Simulation summary

CaAu2Al3 (No. 12) by r2SCAN -> heat of formation -0.6 eV atom⁻¹
Cs2SrCdSb2 (No. 26) by r2SCAN+rVV10 -> heat of formation -0.8 eV atom⁻¹